DFT results

a-InGaZnO$_{4}$ (low density, 5.24 g/cc), O atom (of a hydroxyl; neighbours Zn at 2.15 Å (which has 5 O), In at 2.21 Å (6 O), In at 2.31 Å (5 O); H at 0.967 Å; 0.97 Å from the defect) at interstitial H (charge -1; as a hydroxyl; nearest metals Zn at 2.6 Å, In at 2.7 Å, In at 2.7 Å, Ga at 3.0 Å and Ga at 3.3 Å) / r2SCAN ΔSCF (remark: a learned potential made the glass; metals trap two of the electrons, and in HSE06 such forms are almost never as stable as charge +1; includes a lasting rearrangement of the glass; without the cell's charged background, about 0.2 eV higher per unit of positive charge) / O 1s core-level shift (CLS) from the mean O binding energy in the pristine film: 1.45 eV